Calculated properties

We ran HSE on W substituting for In in rock-salt InAs [Fm-3m] (1 in 16) and found that its density of states within about 0.4 eV of the Fermi level is 0.354 states/eV per atom.
When a neutral Rh antisite on the Ni site (site 1 of 3) in Ni5Rh2Cr [Pbam, No. 55] (32-atom supercell) is calculated with HSE, the density of states within about 0.4 eV of the Fermi level is 0.800 states/eV per atom.